calcite-type FeBO₃
functional: DFT (r2SCAN)
remark: in its own antiferromagnetic order
net magnetization: 0.0 μ_B/atom